Computed values

- As2 Ca1 Fe1 Ni1 (I-4m2), double counting: fixed, kelvin: 600: PBEsol+DMFT at 600 K with a fixed double counting spectral weight on magnetic ions normalised to the total at the poorer edge of the DMFT energy gap, assigned 0 if there is no gap or a broad band sets it 0.0 %
- cobalt phosphosulfide (P2_13): r2SCAN meta-GGA formation enthalpy -0.59 eV/atom